Simulation summary

When B20 osmium monosilicide (+1% biaxial strain in the (111) plane) is calculated with GGA-PBEsol, the energy relative to the unstrained structure is 3.897 meV per atom and the mean in-plane stress σ_∥ (positive = tensile) is 4.834 GPa. When Sn2GeSiO8 (#35) (-3.6% biaxial strain in the (010) plane, other dimensions held) is calculated with rigid-ion Morse (force field), the energy relative to the unstrained structure is 59.41 meV per atom and the mean in-plane stress σ_∥ (positive = tensile) is -28.01 GPa. When low quartz (silicon(IV) oxide) (+0.8% biaxial strain in the (0001) plane) is calculated with PET-OMat-S+D3(BJ) (machine-learned potential), the energy relative to the unstrained structure is 0.454 meV per atom and the mean in-plane stress σ_∥ (positive = tensile) is 0.720 GPa. We ran MACE-MPA-0 (machine-learned potential) on W2MoSi6 (#12) (+0.5% biaxial strain in the (001) plane) and found that its energy relative to the unstrained structure is 1.257 meV per atom and its mean in-plane stress σ_∥ (positive = tensile) is 2.953 GPa. When Tl2TeCl6 (#225) (+0.75% biaxial strain in the (001) plane) is calculated with SevenNet-0 (machine-learned potential), the energy relative to the unstrained structure is 0.144 meV per atom and the mean in-plane stress σ_∥ (positive = tensile) is 0.097 GPa. When HfTi3O8 (#8) (+1.2% shear strain between [001] and [010]) is calculated with PET-OMat-S (machine-learned potential), the energy relative to the unstrained structure is 0.296 meV per atom and the shear stress is 0.606 GPa. We ran PET-OMat-S+D3(BJ) (machine-learned potential) on InGa3Te2Se2 (#156) (+2% biaxial strain in the (0001) plane) and found that its energy relative to the unstrained structure is 6.145 meV per atom and its mean in-plane stress σ_∥ (positive = tensile) is 1.652 GPa. When Sn2Ge3SiN8 (#8) (+2.4% uniaxial strain along [001], other dimensions held) is calculated with PET-OMAD-S (machine-learned potential), the energy relative to the unstrained structure is 7.745 meV per atom and the longitudinal stress in uniaxial tension (+) or compression (−) is 9.431 GPa. We ran rigid-ion Morse (force field) on GeSiO4 (Cmmm) (+3% uniaxial strain along [100]) and found that its energy relative to the unstrained structure is 7.819 meV per atom and its longitudinal stress in uniaxial tension (+) or compression (−) is 9.097 GPa. When a two-dimensional crystal of platinum(IV) selenide (-0.75% biaxial strain in its plane) is calculated with PET-OMat-S (machine-learned potential), the energy relative to the unstrained structure is 1.192 meV per atom and the average in-plane stress (tensile positive) is -0.632 N/m. We ran GGA-PBE on TaIrAl2 (I-4m2) (+1.2% uniaxial strain along [110]) (remark: doubtful: it includes the strain energy of another functional's geometry) and found that its energy relative to the unstrained structure is -0.556 meV per atom. We ran SevenNet-l3i5 (machine-learned potential) on Pt4PbBi2Sb (Pmm2) (+1.5% biaxial strain in the (001) plane) and found that its energy relative to the unstrained structure is 3.731 meV per atom and its mean in-plane stress σ_∥ (positive = tensile) is 1.695 GPa. We ran MACE-MPA-0 (machine-learned potential) on Sn3Ge3Si4 (Imm2) (+0.75% biaxial strain in the (001) plane) and found that its energy relative to the unstrained structure is 0.626 meV per atom and its mean in-plane stress σ_∥ (positive = tensile) is 0.524 GPa. We ran SevenNet-0 (machine-learned potential) on MnS (Cmc21) (+1% uniaxial strain along [001], other dimensions held) (remark: doubtful) and found that its energy relative to the unstrained structure is 0.537 meV per atom and its longitudinal stress in uniaxial tension (+) or compression (−) is 0.771 GPa. We ran MACE-MPA-0 (machine-learned potential) on η-Hf3N2 (R-3m) (-1% uniaxial strain along [0001]) and found that its energy relative to the unstrained structure is 1.261 meV per atom and its longitudinal stress in uniaxial tension (+) or compression (−) is -2.954 GPa. We ran PET-OMAD-S (machine-learned potential) on ScIn3Al2N6 (Cm) (+1.2% shear strain between [100] and [010]) and found that its energy relative to the unstrained structure is 0.338 meV per atom and its shear stress is 0.674 GPa. We ran PET-OMat-S (machine-learned potential) on Mg14CuCoO16 (#123) (-4.5% biaxial strain in the (001) plane, other dimensions held) and found that its energy relative to the unstrained structure is 48.31 meV per atom and its mean in-plane stress σ_∥ (positive = tensile) is -20.47 GPa. When YCd4PO4 (#123) (+2.4% biaxial strain in the (001) plane) is calculated with r²SCAN, the energy relative to the unstrained structure is 12.76 meV per atom and the mean in-plane stress σ_∥ (positive = tensile) is 4.944 GPa. When MgTaNbO6 (#102) (+2.25% biaxial strain in the (001) plane) is calculated with GGA-PBEsol, the energy relative to the unstrained structure is 10.68 meV per atom and the mean in-plane stress σ_∥ (positive = tensile) is 6.858 GPa. We ran PET-OMAD-S (machine-learned potential) on BaSrHf2O6 (#123) (+2% biaxial strain in the (001) plane, other dimensions held) and found that its energy relative to the unstrained structure is 13.66 meV per atom and its mean in-plane stress σ_∥ (positive = tensile) is 7.412 GPa. We ran GGA-PBEsol on magnesium methanide (#225) (-1.2% uniaxial strain along [001]) and found that its energy relative to the unstrained structure is 1.766 meV per atom and its longitudinal stress in uniaxial tension (+) or compression (−) is -3.530 GPa. We ran PET-OMAD-S (machine-learned potential) on Ir3AgCu4Al8 (#8) (+1% biaxial strain in the (100) plane, other dimensions held) and found that its energy relative to the unstrained structure is 2.898 meV per atom and its mean in-plane stress σ_∥ (positive = tensile) is 3.068 GPa. When K2PdC2 (P-3m1) (-2.25% biaxial strain in the (10-10) plane, other dimensions held) is calculated with GGA-PBEsol, the energy relative to the unstrained structure is 13.99 meV per atom and the mean in-plane stress σ_∥ (positive = tensile) is -4.434 GPa. When Rb4ZrSe4 (#215) (-1% biaxial strain in the (110) plane) is calculated with PET-OMat-S (machine-learned potential), the energy relative to the unstrained structure is 0.603 meV per atom and the mean in-plane stress σ_∥ (positive = tensile) is -0.250 GPa.